DFT results

Calculations on Rh3Cd [No. 194] with DFT-PBEsol yield a wavenumber of the lowest-lying optical phonon at the Brillouin zone centre (negative if imaginary) of 75.00 cm^-1, a phonon-induced electrical resistivity parallel to the basal plane at 300 K of 25.59 μΩ cm, a ρph(300 K) along c of 45.51 μΩ cm, a dimensionless electron–phonon coupling λel-ph of 0.468 and an electron MFP at 300 K of 3.821 nm.
Calculations on CuNiIn3 [No. 156] with DFT-PBEsol yield a wavenumber of the lowest-lying optical phonon at the Brillouin zone centre (negative if imaginary) of 93.19 cm^-1, a phonon-induced electrical resistivity parallel to the basal plane at 300 K of 6.243 μΩ cm, a ρph(300 K) along c of 8.929 μΩ cm, a dimensionless electron–phonon coupling λel-ph of 0.183 and an electron MFP at 300 K of 23.15 nm.
With PET-OMat-S (machine-learned potential), we obtain for Au2CdSiSe3Te [No. 8] a wavenumber of the lowest-lying optical phonon at the Brillouin zone centre (negative if imaginary) of -26.85 cm^-1.
With rVV10, we obtain for Pt3Se4Te2 [No. 156] (+1.6% strain along the [11-20] axis, no transverse cell relaxation) a wavenumber of the lowest-lying optical phonon at the Brillouin zone centre (negative if imaginary) of 26.47 cm^-1.
Calculations on GaBP2 [R3m] with PET-OMAD-S+D3(BJ) (machine-learned potential) yield a wavenumber of the lowest-lying optical phonon at the Brillouin zone centre (negative if imaginary) of 110.5 cm^-1, a direction-averaged lattice contribution to the thermal conductivity at 300 K of 59.74 W/(m·K), a κph(300 K) perpendicular to the c axis of 62.78 W/(m·K), a κL along the c axis at 300 K of 53.67 W/(m·K) and a directionally averaged lattice thermal conductivity at 300 K without isotope scattering of 64.26 W/(m·K).
Calculations on GaAl2As3 [P31m] with PET-MAD-S 1.6 (machine-learned potential) yield a wavenumber of the lowest-lying optical phonon at the Brillouin zone centre (negative if imaginary) of 71.65 cm^-1, a direction-averaged lattice contribution to the thermal conductivity at 300 K of 38.72 W/(m·K), a κph(300 K) perpendicular to the c axis of 39.82 W/(m·K), a κL along the c axis at 300 K of 36.52 W/(m·K) and a directionally averaged lattice thermal conductivity at 300 K without isotope scattering of 39.37 W/(m·K).
With DFT-r2SCAN, we obtain for RbSrCaO6I [No. 146] (pressure: 10 GPa) a wavenumber of the lowest-lying optical phonon at the Brillouin zone centre (negative if imaginary) of 105.5 cm^-1, a mean electronic dielectric constant ε∞ of 3.168, a direction-averaged n(0) of 1.780 and a double refraction (ne − no) of -0.005.
With DFT-PBEsol, we obtain for CaAlGa3O7 [No. 1] (+2% strain along the [010] axis, no transverse cell relaxation) a wavenumber of the lowest-lying optical phonon at the Brillouin zone centre (negative if imaginary) of 82.93 cm^-1.
Calculations on FeCo2Ga [No. 225] with DFT-r2SCAN yield a wavenumber of the lowest-lying optical phonon at the Brillouin zone centre (negative if imaginary) of 225.6 cm^-1.
Calculations on Cd3Hg3Se5Te [No. 156] with N12 yield a wavenumber of the lowest-lying optical phonon at the Brillouin zone centre (negative if imaginary) of 18.94 cm^-1.
Calculations on Ni2PtPd [No. 123] with MACE-MPA-0 (machine-learned potential) yield a wavenumber of the lowest-lying optical phonon at the Brillouin zone centre (negative if imaginary) of 120.6 cm^-1.
Calculations on KCaIrH6 [No. 216] with N12 yield a wavenumber of the lowest-lying optical phonon at the Brillouin zone centre (negative if imaginary) of 125.7 cm^-1, a mean electronic dielectric constant ε∞ of 3.705, a direction-averaged n(0) of 1.925 and a double refraction (ne − no) of 0.000.
With DFT-PBEsol, we obtain for Mg3ZnSe4 [No. 166] (pressure: 2.5 GPa) a wavenumber of the lowest-lying optical phonon at the Brillouin zone centre (negative if imaginary) of 62.26 cm^-1, a direction-averaged lattice contribution to the thermal conductivity at 300 K of 2.198 W/(m·K), a κph(300 K) perpendicular to the c axis of 2.133 W/(m·K), a κL along the c axis at 300 K of 2.328 W/(m·K) and a directionally averaged lattice thermal conductivity at 300 K without isotope scattering of 2.228 W/(m·K).
With DFT-PBEsol, we obtain for CsRbK2Au2Sb2 [No. 6] (under biaxial strain of -1% in the (001) plane) a wavenumber of the lowest-lying optical phonon at the Brillouin zone centre (negative if imaginary) of 27.56 cm^-1.
With DFT-PBEsol, we obtain for fluorite-type iron disilicide (under biaxial strain of +0.5% in the (111) plane) a wavenumber of the lowest-lying optical phonon at the Brillouin zone centre (negative if imaginary) of 307.1 cm^-1.
With DFT-HSE06, we obtain for LaScNi2Ga2 [No. 164] a wavenumber of the lowest-lying optical phonon at the Brillouin zone centre (negative if imaginary) of 66.57 cm^-1.
With MACE-MPA-0 (machine-learned potential), we obtain for TaW3 [P2/m] a wavenumber of the lowest-lying optical phonon at the Brillouin zone centre (negative if imaginary) of 137.4 cm^-1.
Calculations on Ba2Zn2SiPb [P-6m2] with DFT-PBEsol yield a wavenumber of the lowest-lying optical phonon at the Brillouin zone centre (negative if imaginary) of 28.06 cm^-1.
With DFT-r2SCAN, we obtain for GaAl2BN4 [No. 121] (under biaxial strain of -3% in the (001) plane) a wavenumber of the lowest-lying optical phonon at the Brillouin zone centre (negative if imaginary) of 272.9 cm^-1, a direction-averaged lattice contribution to the thermal conductivity at 300 K of 103.5 W/(m·K), a κph(300 K) perpendicular to the c axis of 110.4 W/(m·K), a κL along the c axis at 300 K of 89.77 W/(m·K) and a directionally averaged lattice thermal conductivity at 300 K without isotope scattering of 109.7 W/(m·K).
With DFT-HSE06, we obtain for In2Al3As3Sb2 [No. 160] a wavenumber of the lowest-lying optical phonon at the Brillouin zone centre (negative if imaginary) of 30.65 cm^-1.
Calculations on TiTaMnNi [No. 216] with MACE-MPA-0 (machine-learned potential) yield a wavenumber of the lowest-lying optical phonon at the Brillouin zone centre (negative if imaginary) of 147.5 cm^-1.
Calculations on Mg3Al2O6 [No. 160] with DFT-PBEsol yield a wavenumber of the lowest-lying optical phonon at the Brillouin zone centre (negative if imaginary) of 80.51 cm^-1, a mean electronic dielectric constant ε∞ of 3.195, a direction-averaged n(0) of 1.787 and a double refraction (ne − no) of -0.022.
With DFT-r2SCAN, we obtain for magnesium metasilicate post-perovskite [No. 63] (shear strain of +3.38% between the [010] and [100] directions) a wavenumber of the lowest-lying optical phonon at the Brillouin zone centre (negative if imaginary) of 202.2 cm^-1.
Calculations on KRhTe2 [No. 164] with AM05 yield a wavenumber of the lowest-lying optical phonon at the Brillouin zone centre (negative if imaginary) of 86.21 cm^-1.